Simulation summary

Compound  Theory  Remark  Barrier height from the separately adsorbed reactants [eV]
surface step C$_{2}$H$_{4}$* + O* → CH$_{2}$CH* + OH* on the (100) face of rhodium  optB88-vdW//rev-vdW-DF2  the same calculation in rev-vdW-DF2 missed its lab check  1.14